{"compound": "clean Ru(0001)", "system": "tetraisopropoxohafnium adsorbed on a full inhibitor layer of aniline (bound by aniline → C6H6N* + ½ H2; 1.9 per nm²), supercell area of 1.57 nm²", "method": "transition-state theory on optB88-vdW//r2SCAN+rVV10", "remark": "not checked against measurements; with estimated vibrations", "Arrhenius activation energy of molecular desorption at 250 °C [eV]": 2.12, "log10[k_des,mol (s⁻¹)] at 150 °C": -3.8, "log10[k_des,mol (s⁻¹)] at 250 °C": 1.1, "log10[k_des,mol (s⁻¹)] at 350 °C": 4.4}
{"compound": "Si(100)-2×1 with the dangling bond of every dimer atom saturated by one I", "system": "etch step (*Si)2(*SiI)SiI + HI(g) → (*Si)(*SiI)SiI2 + *SiH (HI breaking the Si-Si back bond), in-plane cell area of 1.18 nm²", "method": "r2SCAN+rVV10", "remark": "includes the strain of a crowded layer", "zero-point vibrational energy (ZPVE) correction to the barrier height from the adsorbed state [eV]": -0.03, "zero-point energy correction to the TS energy with respect to the isolated reactants [eV]": -0.02, "ΔZPE_ads (before reaction) [eV]": 0.02, "ΔE_ZPE for forming the product from the separated reactants [eV]": 0.07}
{"compound": "amorphous SiO2 with 4.1 OH per nm²", "system": "etch step (*O)2SiF2 + HCl(g) → (*O)SiClF2 + *OH (HCl breaking the Si-O back bond; once the site has reacted with 1 HF), at a site where one Si atom starts bonded to F at 1.57, F at 1.57, O at 1.61, O at 1.61 Å, 1.45 nm² cell", "method": "ωB97M-V//r2SCAN+rVV10 with a CCSD(T) cluster correction", "remark": "not checked against measurements; one patch of a glass that a learned potential made; one site of one small amorphous model; the surface is metastable, as it has a lower form", "initial-state adsorption energy E_ads (negative values indicate binding) [eV]": -0.41, "reaction energy relative to the separated reactants [eV]": 0.11}
{"compound": "amorphous In-Ga-Zn oxide (In:Ga:Zn = 3:1:1)", "system": "O atom (neighbours Ga at 1.88 Å (which has 4 O), In at 2.10 Å (4 O), In at 2.12 Å (5 O); 2.56 Å from the defect) at an O vacancy (charge +2; the missing O was bonded to 3 In; nearest metals In at 2.6 Å, In at 2.6 Å, In at 2.7 Å, In at 3.1 Å and In at 3.5 Å)", "method": "r2SCAN", "remark": "not checked against measurements; a learned potential made the glass; without the cell's charged background, about 0.2 eV higher per unit of positive charge; with the core hole its sign may differ", "O 1s binding energy shift in the initial-state approximation, relative to the O mean in the pristine film [eV]": 0.76, "O 1s BE shift (initial state only, same atom, defective minus pristine) [eV]": 0.70}
{"compound": "hydroxylated (0001) slab of wurtzite ZnO (bridging OH: 5.6 nm⁻²)", "system": "surface O atom (bonded to H and Zn, and to In of the adsorbate; donating an H bond to O; 0.6 Å above the adsorbate-free surface's top heavy atom) beside the adsorbed product of the step O-InMe2* + H2O → O-InMe(OH)* + CH4 (earlier: InMe3 binds at O-H and loses Me as CH4), θ = 0.92 nm⁻²", "method": "PBEsol ΔSCF on r2SCAN+rVV10 geometries", "remark": "its lab check passed, but had no case like this; the slab has an unscreened polarization field; the slab's own field lowers the top's lines by roughly 0.2 eV against the substrate's; the product may have lower forms", "O 1s core-electron binding energy (CEBE) from the adsorbate-free substrate's vacuum level on a scale anchored to one measured line [eV]": 534.55, "XPS chemical shift of O 1s from the substrate component [eV]": 1.02}
{"compound": "Al(N(CH3)3) adsorbed on Pt(111)", "method": "rev-vdW-DF2", "minimum bond length from adsorbed-species aluminum to surface platinum [Å]": 2.37, "Al–N bond distance in the adsorbate [Å]": 1.98, "C–N bond distance in the adsorbate [Å]": 1.49}
{"compound": "gaseous AuMe(CNMe)", "system": "CNMe: methyl isocyanide", "method": "PBE0-D3(BJ)", "minimum Au-C distance from the central atom to a ligand [Å]": 1.957, "longest Au–C distance from central atom to ligand [Å]": 2.041, "q(Au) of the central atom, IAO [e]": 0.39, "q(Au) of the central atom from Bader analysis [e]": 0.17}
{"compound": "amorphous Si3N4 film surface with NH2 and NH site densities of 4.3 and 4.3 nm⁻², respectively", "system": "reaction N-H* + RuCp2 → N-Ru(C5H5)* + CpH (RuCp2 = bis(cyclopentadienyl)ruthenium), supercell area of 1.16 nm²", "method": "r2SCAN+rVV10", "remark": "its edge-sharing tetrahedra may be unusually reactive; one patch of a glass that a learned potential made; the slab has a lower form", "length of the new Ru-N bond in the product [Å]": 1.96}
{"compound": "Ni3Sn", "space_group": "Pmmn", "system": "with the a axis shorter than b", "method": "r2SCAN", "remark": "not checked against measurements", "total Fermi surface area, summed over both spins [Å⁻²]": 30.1, "⟨vF⟩ [×10⁵ m/s]": 4.30, "density of states at the Fermi level [states/(eV atom)]": 0.570}
{"compound": "an interstitial O2 molecule in amorphous InGaZnO4 of low density (4.75 g/cm³)", "system": "at a site beside a void where it rests at charge 0 as a triplet O2 molecule, with O bonded to no metal, and O bonded to no metal, Fermi level at the conduction band minimum, against O2 gas", "method": "HSE06 (relaxed in HSE06)", "remark": "a learned potential made the glass; not checked against measurements, and a related check on crystals missed; without dispersion; one site in one model; includes a lasting rearrangement of the glass", "formation energy in charge state -2 [eV]": -0.47}
{"compound": "amorphous In-Ga-Zn oxide (In:Ga:Zn = 10:1:1)", "system": "O atom (bonded to 4 In; 3.42 Å from the defect) at an O vacancy holding two H (charge 0; as two H on metals; the missing O was bonded to 3 In and 1 Zn; nearest metals In at 2.1 Å, In at 2.2 Å, Zn at 2.3 Å, In at 3.1 Å and In at 3.2 Å)", "method": "r2SCAN", "remark": "such values missed their lab check; a learned potential made the glass", "¹⁷O quadrupole coupling C_Q (eQV_zz/h) [MHz]": -2.13, "quadrupole asymmetry parameter η": 0.84}
{"compound": "reaction CFClBrI(g) → CClBrI(g) + F(g)", "method": "B2GP-PLYP-D3(BJ)//ωB97X-D3(BJ)", "remark": "not checked against measurements", "bond dissociation energy at 0 K [eV]": 4.28}
{"compound": "BH2OH adsorbed on Mo(110)", "method": "detailed balance with unit sticking on optB88-vdW//rev-vdW-DF2", "remark": "the same calculation in rev-vdW-DF2 missed its lab check on binding energies", "log10(kd/s⁻¹) for desorption at 200 °C": -3.9, "log10(kd/s⁻¹) for desorption at 300 °C": -0.2, "log10(kd/s⁻¹) for desorption at 400 °C": 2.4}
{"compound": "copper dialuminide", "space_group": "I4/mcm", "system": "interstitial-interstitial N–O complex, θ phase, 96-site supercell, N–O distance 4.42 Å, no common host neighbours, N coordinated by 4 Al and O by 4 Al", "method": "PBEsol on rescaled r2SCAN geometries", "remark": "not checked against measurements", "pair binding energy (positive when binding is favorable) [eV]": -0.040}
{"compound": "Al(CH3CH(CH2)CH3)F2 adsorbed on Al-terminated Al3Ta(110)", "method": "optB88-vdW//rev-vdW-DF2", "remark": "the same calculation in rev-vdW-DF2 missed its lab check on binding energies", "adsorption Gibbs free energy ΔG_ads(T, p) at T = 200 °C and p = 10 Pa, harmonic approximation [eV]": -0.90, "adsorption Gibbs free energy ΔG_ads(T, p) at T = 300 °C and p = 10 Pa, harmonic approximation [eV]": -0.61, "adsorption Gibbs free energy ΔG_ads(T, p) at T = 400 °C and p = 10 Pa, harmonic approximation [eV]": -0.32}
{"compound": "a-GaZnO (Ga:Zn = 5:1)", "system": "Ga atom (neighbours O at 1.79, 1.85, 1.85 and 2.13 Å; nearest metal Ga at 2.82 Å; 2.05 Å from the defect) at an O vacancy (charge +1; the missing O was bonded to 2 Ga and 2 Zn; nearest metals Ga at 2.0 Å, Ga at 2.1 Å, Zn at 2.5 Å, Zn at 2.7 Å and Ga at 3.1 Å)", "method": "r2SCAN", "remark": "not checked against measurements; a learned potential made the glass; this method's Ga and In couplings were 30 to 70% too small in two measured radicals; the isotropic part lacks core polarization; this form is never the stable one in HSE06", "isotropic hyperfine parameter for ⁶⁹Ga [MHz]": 118, "⁶⁹Ga principal HFCC (smallest in magnitude) [MHz]": 116, "⁶⁹Ga hyperfine tensor eigenvalue of second-largest magnitude [MHz]": 116, "largest-magnitude principal component of the gallium-69 hyperfine interaction [MHz]": 123}